* Nb₂Ti in Cmmm: PBEsol density of electronic states g(E) within roughly 0.2 eV on either side of the Fermi level 1.618 states/eV per atom